Calculated properties

compound, space group, case, method, calculated energy gap [eV]
Al5P3As2, No. 5, "(100) slab, 4.4 Å slab", HISS, 0.0